First-principles data

formula	symmetry	case	theory	remark	result
aqueous cleavage of the Si-O bond of Si(OH)-O at a corner of the cube Si8O12, whose other corners bear H (a cluster model of SiO2) by HF2⁻	-	3 added explicit waters, c(etchant) = 1 mol/L, along the associative path	ωB97M-V/SMD//B3LYP-D4	this method missed its lab check	ΔE_elec of the reactant complex vs. separated reactants -48.2 kJ/mol; ΔE‡_el (separated reactants → TS1, Si-F bond formation) -67.2 kJ/mol; electronic energy of the adduct intermediate relative to the separated reactants -70.7 kJ/mol; ΔE(TS2, Si–O cleavage + H transfer) vs. separated reactants -16.9 kJ/mol; electronic energy of the exit-channel complex relative to the separated-reactant asymptote -50.7 kJ/mol
bare α-Al2O3(0001)	-	ordered monolayer of the sulfonic acid C6H6O3S (R-SO3H → RSO3* + H*, R = phenyl, H* on a surface anion), 5.11 molecules per nm², 2 per cell	optB88-vdW on rev-vdW-DF2 geometries	not checked against measurements; includes a rearrangement of the surface	reaction energy per molecule relative to the uncoated surface and gas-phase molecules (negative = favorable) -3.01 eV
perovskite (SrTiO3)_4 cell with La occupying 1 and Li occupying 1 of the Sr positions	-	space group Cm, lowest-energy configuration sampled, fully relaxed at zero pressure	DD-PBE0 on r²SCAN+rVV10 geometries	not checked against measurements	calculated energy gap 3.86 eV
electron-induced dipolar dissociation of gaseous SbF3 into F⁻ and SbF2⁺	-	-	PBE0-D3(BJ)//ωB97X-D3(BJ)	not checked against measurements	thermochemical threshold at 0 K 10.30 eV
the reaction RuCl4* + AlCl2* → AlCl3* + RuCl3* on Al-terminated RuAl(100)	-	-	rev-vdW-DF2	this method puts whole depositions too far uphill; a bond is so stretched that an adsorbate may be little more than its pieces	energy change of the surface reaction, each species adsorbed on its own -0.73 eV
gas-phase dissociative electron attachment e⁻ + MoOCl(NEtMe) → MoO(NEtMe) + Cl⁻	-	-	B2GP-PLYP-D3(BJ)//ωB97X-D3(BJ)	not checked against measurements; a ground state's spin is unsure	thermochemical threshold at 0 K 0.98 eV
AlB2-type ScB2	-	-	PBEsol + Boltzmann transport	the same calculation in r2SCAN missed its lab check	electron mean free path in the a direction at 295 K, as the ρλ product over the electron-phonon resistivity 13.0 nm; c-axis electron mean free path at 295 K, ρλ/ρph 13.4 nm; current-weighted electron mean free path along the a axis at 295 K 14.4 nm; current-weighted average electronic mean free path in the c direction at 295 K 15.0 nm
interstitial H in amorphous In-Ga-Zn oxide (In:Ga:Zn = 1:1:4)	-	mean over sites	HSE06	a learned potential made the glass; not checked against measurements; only 11 of 24 sites gave a value; in r2SCAN it would probably ionise first at some sites; a larger cell would probably lower r2SCAN's barrier at most sites	ΔE‡ of the lowest-barrier hop from H on metal to hydroxyl, defect charge -1 1.17 eV
bare TiN(100) versus amorphous SiO2 with 4.1 OH per nm²	-	initial uptake of MoCl5 after the inhibitor butyltrihydroxysilane (100 Pa; a layer with a one-molecule gap in each cell wherever it stays), precursor partial pressure 10 Pa	transition-state theory on r²SCAN+rVV10 (no better than guessing on published processes)	this method missed its lab check on sticking probabilities; first steps on ideal surfaces, not a film's selectivity; one patch of a glass that a learned potential made; the limits are for a further step that takes 1 s or no time; the slab has a lower form; this approach missed its lab check on selectivity; uptake on SiO2 is rough; uptake on TiN(100) may be too low	lower end of the estimated range of log10 of the TiN(100) versus SiO2 uptake-rate ratio at 250 °C -1.0; lower end of the estimated range of log10 of the TiN(100) versus SiO2 uptake-rate ratio at 400 °C -1.2; upper limit of the base-10 logarithm of the uptake rate on TiN(100) relative to SiO2 at 250 °C 1.8; upper limit of the base-10 logarithm of the uptake rate on TiN(100) relative to SiO2 at 400 °C 2.4
aqueous cleavage of the Si-O bond of SiH(SiH3)2-OH (a cluster model of silicon) by HF2⁻	-	3 added explicit waters, c(etchant) = 1 mol/L, along the associative path	LC-ωPBE-D3(BJ)/SMD//B3LYP-D4	this method missed its lab check; the change with temperature is unreliable	log10 of the pseudo-first-order Eyring rate constant per bond in s⁻¹ at 80 °C and 1 mol/L etchant 2.5
HF2⁻ attack in aqueous solution that breaks the Si–Si bond of SiF-Si below the dimer of a nine-atom Si(100) cluster passivated with hydrogen	-	3 added explicit waters, c(etchant) = 1 mol/L, along the associative path	PBE0-D3(BJ)/SMD//B3LYP-D4	this method missed its lab check; rough, as its top isn't a saddle; B3LYP-D4 and ωB97M-V disagree, so the saddle may be misplaced	ΔG‡(25 °C, largest rise from reactants or any earlier minimum) 84.7 kJ/mol; log10 of the pseudo-first-order Eyring rate constant per bond in s⁻¹ at 25 °C and 1 mol/L etchant -2.0
clean Mo(110) surface	-	reaction Mo(C6H6)2 → C12H11Mo* + H* (by C-H scission) at a full inhibitor layer of acetic acid (bound by AcOH → C2H3O* + O* + ½ H2; 3.9 per nm²), supercell area 1.54 nm², p_gas = 10 Pa	transition-state theory on optB88-vdW//r²SCAN+rVV10	not checked against measurements; a structure isn't fully relaxed; assumes that the H is carried off; the top may be a constrained point on the way into the layer; with estimated vibrations	lg(r_net / s⁻¹) per site, competing pathways excluded, T = 150 °C -14.9; lg(r_net / s⁻¹) per site, competing pathways excluded, T = 250 °C -10.5; lg(r_net / s⁻¹) per site, competing pathways excluded, T = 350 °C -8.8
(710) symmetric tilt boundary with a Σ25 misorientation about [001] in BCC tungsten	-	-	RPBE	the same calculation in r2SCAN missed its lab check	grain boundary energy per unit area 2.004 J/m²
clean Ru(0001) surface	-	C atom (bonded to 2 N, and to 3 Ru of the surface) of intact adsorbed 1,3-dimethylimidazol-2-ylidene, surface coverage 0.99 nm⁻²	PBEsol ΔSCF on r²SCAN+rVV10 geometries	not checked against measurements	core-level C 1s binding-energy shift (relative to C bonded to 2 N in gaseous IMe, after adding the adsorbate-free surface's work function) 0.45 eV
reaction WO2Cl2* + H* → WO2Cl* + HCl* on Si-terminated tetragonal WSi2(112)	-	-	harmonic transition-state theory on r²SCAN+rVV10//rev-vdW-DF2	the same calculation in rev-vdW-DF2 missed its lab check on barriers	log10 of the forward rate constant in site⁻¹ s⁻¹ at 200 °C and unit coverages -7.3; log10 of the forward rate constant in site⁻¹ s⁻¹ at 300 °C and unit coverages -3.8; log10 of the forward rate constant in site⁻¹ s⁻¹ at 400 °C and unit coverages -1.3; log10 of the reverse rate constant in s⁻¹ at 300 °C, per site at unit coverages 3.5
zinc-blende GaSb	F-43m	interstitial W	DD-RSH-CAM	-	dNN(W–Ga) at q = +2 2.64 Å; dNN(W–Ga) at q = +1 2.60 Å; dNN(W–Ga) at q = 0 2.55 Å